Simulation summary

* Al0.75Sc0.25N, layered hexagonal, buckling suppressed by constraint, La dopant on 8.33% of cation sites, in-plane cell vectors of the wurtzite phase's (0001) plane scaled by 0% biaxial strain, one special quasi-random Al32Sc12La4N48 cell: LDA (remark: the same calculation in HSE06 missed its lab check) theoretical VBM–CBM gap (counting any defect levels) 1.39 eV
* O-deficient, Fe-doped monoclinic ZrO2 (P21/c), 6.25% of cation sites holding Fe and 1.56% of O sites empty for charge neutrality, 0 GPa, Zr30Fe2O63 quasirandom supercell, single configuration: LDA (remark: not checked against measurements) theoretical VBM–CBM gap (counting any defect levels) 0.71 eV
* antipolar orthorhombic (Pbca) ZrO2 with Y on 6.25% of the cation sites, Ge on 3.12% of the cation sites and compensating vacancies on 1.56% of the O sites, stress-free, one quasi-random Zr29Y2GeO63 cell: HSE06 on r2SCAN+rVV10 geometries (remark: not checked against measurements) theoretical VBM–CBM gap (counting any defect levels) 5.21 eV
* non-polar orthorhombic (Pbcn) HfO2 with Zr on 50% of the cation sites, with the dopants filling adjacent cation planes in turn, normal to the polar phase's c axis, Hf16Zr16O64 periodic cell, no epitaxial constraint, relaxed lattice: r2SCAN theoretical VBM–CBM gap (counting any defect levels) 5.07 eV
* 16-formula-unit brookite TiO2 cell containing 2 Gd in place of Ti and 1 vacant O site, most stable arrangement identified, P1 cell fully relaxed at 0 GPa: HSE06 on r2SCAN+rVV10 geometries (remark: not checked against measurements; the brookite cell is partly reconstructed; the brookite cell's phonons weren't tested; 4f levels left out) theoretical VBM–CBM gap 4.33 eV
* O-deficient, Gd-doped monoclinic Hf0.5Zr0.5O2 (P21/c), 18.8% of cation sites holding Gd and 4.69% of O sites empty for charge neutrality, 0 GPa, Hf13Zr13Gd6O61 quasirandom supercell, single configuration: HSE06 on r2SCAN+rVV10 geometries (remark: not checked against measurements; 4f levels left out) theoretical VBM–CBM gap (counting any defect levels) 5.27 eV
* P21/c monoclinic phase of ZrO2 with In dopants on 6.25% of cation sites and Ta co-dopants on 6.25%, 0 GPa, Zr28In2Ta2O64 quasirandom supercell, single configuration: HSE06 (remark: not checked against measurements) theoretical VBM–CBM gap (counting any defect levels) 5.13 eV
* (110) 180° domain wall in tetragonal PbTiO3, held at its room-temperature lattice: r2SCAN+rVV10 (remark: not checked against measurements) theoretical VBM–CBM gap (of a single domain, on the supercell's k-mesh) 2.03 eV, theoretical VBM–CBM gap (with the walls, on the supercell's k-mesh) 2.05 eV, valence-band edge shift with respect to the single domain -0.04 eV, conduction band minimum relative to that of a single domain -0.02 eV
* bilayer of WSSe (S-W-Se from the bottom) in AbA BcB stacking, site letters run upward through the stack, cations lowercase and anions uppercase: rev-vdW-DF2 (remark: not checked against measurements) theoretical VBM–CBM gap 1.08 eV
* Hf0.5Zr0.5O2 in the polar orthorhombic Pca2_1 structure with Ga replacing 3.12% and Sc replacing 3.12% of the cations, charge-balanced by vacancies on 1.56% of the O sites, 0 GPa, Hf15Zr15GaScO63 quasirandom supercell, single configuration: HSE06 on r2SCAN+rVV10 geometries (remark: not checked against measurements) theoretical VBM–CBM gap (counting any defect levels) 5.06 eV
* perovskite BaTiO3, (111) film clamped to the lattice of SrRuO3, space group R3m: DD-PBE0 on r2SCAN+rVV10 geometries (remark: not checked against measurements) theoretical VBM–CBM gap 3.59 eV
* bilayer van der Waals heterostructure of PtSe2 on ZrS2 with parallel AbC AbC stacking, site letters run upward, cations lowercase and anions uppercase, layers constrained to equal in-plane lattice constants: HSE06 on r2SCAN+rVV10 geometries (remark: not checked against measurements) theoretical VBM–CBM gap 0.96 eV